Simulation summary

## PdNi2AuIn6 (Pm)
r²SCAN results
average distance from Ni to its 11 nearest neighbors: 2.838 Å